First-principles data

tetragonal MgHfZrZn (No. 99) by r2SCAN -> ρ(300 K) 38.4 μΩ-cm
tetragonal Mn<sub>3</sub>CoSn<sub>8</sub> (No. 89) by r2SCAN -> formation energy from the elements 0.04 eV atom⁻¹
ε-dititanium nitride (No. 136) by HSE06 (remark: without LO-TO splitting) -> highest-frequency Γ mode without LO–TO splitting 661 1/cm
cubic Zn<sub>4</sub>Te<sub>3</sub>O (No. 215) by r2SCAN -> formation energy from the elements -0.62 eV atom⁻¹
orthorhombic CsCuSe (No. 63) by r2SCAN -> unit-cell edge length a 5.537 Å, b lattice parameter 15.48 Å, c-axis lattice parameter 5.146 Å, crystal density 4.148 g/cm^3, average nearest-neighbor distance ⟨d<sub>NN</sub>⟩ 2.731 Å, shortest center-to-vertex distance in the Se coordination polyhedron 2.268 Å
monoclinic KNaMg<sub>2</sub>Sn<sub>4</sub>O<sub>10</sub>F<sub>2</sub> (No. 12) by SevenNet-l3i5 (machine-learned potential) -> volume per atom 16.5 Å3/atom
orthorhombic YRhC<sub>2</sub> (No. 38), +1% [010] uniaxial strain by LDA (remark: doubtful) -> Fermi velocity averaged over the Fermi surface 3.540 10⁵ m/s
tetragonal RbMgAs (No. 129) by HSE06 -> calculated minimum direct band gap 1.868 eV